Computed values

Crystal  Space group  Case  Functional  Remark  Result
PtPdSi₂  Pmc2₁  (010) surface plane, thickness t = 6.0 Å  r2SCAN  -  density of states within about 0.2 eV of the Fermi level 0.499 states/eV per atom
TaNbC₂  P4/mmm  -  PBE+SOC  -  density of states within about 0.2 eV of the Fermi level 0.338 states/eV per atom; mean Fermi velocity 8.529 10⁵ m/s
ZnAuGe₂  Pmn2₁  (100) surface plane, thickness t = 4.0 Å  revPBE  -  density of states within about 0.2 eV of the Fermi level 0.481 states/eV per atom
W₃Re  R3̄m  -  PBEsol  -  density of states within about 0.2 eV of the Fermi level 0.706 states/eV per atom; mean Fermi velocity 6.529 10⁵ m/s
SnBi  -  (100) film, ≈9 Å thick, Sn → In substitution at the outermost Sn sites  PBE  doubtful  density of states within about 0.2 eV of the Fermi level 0.519 states/eV per atom
SrPtSi  P2₁3  (001) surface plane, thickness t = 12.9 Å  WC  -  density of states within about 0.2 eV of the Fermi level 0.429 states/eV per atom
HfZrC₂  R3̄m  (112̄0) surface plane, thickness t = 9.9 Å  PBE  -  density of states within about 0.2 eV of the Fermi level 0.318 states/eV per atom
TiGeSi  C2/c  -  PBE  -  density of states within about 0.2 eV of the Fermi level 0.358 states/eV per atom